Computed values

At the r2SCAN meta-GGA level, NiCuCa2N2 (P42/mnm, #136) shows a shear modulus of 55 GPa and a Young's modulus of 141 GPa.

At the r2SCAN+rVV10 level, SnBaTl8Te6 (I4/m, #87) shows a volume of 34 Å³ per atom.

At the r2SCAN meta-GGA level, GaBa2O3 (P-1, #2) shows a volume of 20 Å³ per atom.

At the r2SCAN meta-GGA level, Ni3Sn-type SnMn3(11-20) shows a work function of 4.1 eV.

According to r2SCAN+rVV10, HfGa2ZnS6 (C2/m, #12) has a volume of 22 Å³ per atom.

According to r2SCAN meta-GGA, Mn4MgGe3 (P4/nmm, #129) has a formation energy of -0.2 eV per atom.

According to r2SCAN+rVV10, Zn2BeSe3 (Cmc21) has a density of 5.08 g/cm³, an energy above competing phases of 10 meV/atom and a cohesive energy of 3.41 eV/atom.

At the HSE06+D3 level, MgGeO4H2 (Cm, #8) shows an energy above competing phases of 38 meV/atom.